Calculated properties

thermal ALD of PtSi on Si-terminated PtSi(011) (axes b < a < c) from Pt(CH3)2(cod), then SiCl4, then H2, doses: 10 Pa for 2 s then 100 Pa for 10 s then 100 Pa for 10 s, with 5 s purges, cod: 1,5-cyclooctadiene / a mean-field microkinetic model on RPBE//rev-vdW-DF2 (worse than guessing on published processes) (remark: this model missed its lab check; growth from the precursor alone may be false; the model has no sink for the precursor's carbon, so any that stays limits growth; some by-products' volatility is assumed; no growth of PtSi; that may be false, as this functional puts deposition too far uphill) / net areal density of Pt atoms added per cycle at 200 °C: 0.00 atoms/nm² / net areal density of Si atoms added per cycle at 200 °C: 0.00 atoms/nm²